Calculated properties

compound	space group	case	theory	remark	result
Ti2MoGe2	P4/mbm	-	PET-OMAD-S (machine-learned potential)	-	lowest zone-center optical phonon frequency (negative if imaginary) 123.3 1/cm
CoAu4Cu3	Pmmm	-	DFT (PBEsol)	-	lowest zone-center optical phonon frequency (negative if imaginary) -32.13 1/cm
TiV3In2C2	P3m1	-	SevenNet-0 (machine-learned potential)	-	lowest zone-center optical phonon frequency (negative if imaginary) 54.64 1/cm
K2ZnH4	I4/mmm	-	DFT (PBEsol)	-	lowest zone-center optical phonon frequency (negative if imaginary) 82.47 1/cm; one-third of the trace of the high-frequency dielectric tensor 4.729; n_avg (long-wavelength limit, mean over directions) 2.175; extraordinary minus ordinary refractive index -0.185
Cr4GaTe4Se4	F-43m	-	SevenNet-0 (machine-learned potential)	-	lowest zone-center optical phonon frequency (negative if imaginary) 54.79 1/cm
C7H3F2N	P2_1/m	under an applied pressure of 1 GPa	PET-OMAD-S+D3(BJ) (machine-learned potential)	-	lowest zone-center optical phonon frequency (negative if imaginary) 35.79 1/cm
Sc2GaAlN4	I-4	-3% uniaxial deformation along [110]	DFT (PBEsol)	-	lowest zone-center optical phonon frequency (negative if imaginary) 206.9 1/cm; one-third of the trace of the high-frequency dielectric tensor 6.248; n_avg (long-wavelength limit, mean over directions) 2.499
Ti2WS2Se4	P3m1	-	GFN1-xTB (tight binding)	doubtful: it relaxed to a cell whose proportions differ from the given one's by over 8%	lowest zone-center optical phonon frequency (negative if imaginary) -26.83 1/cm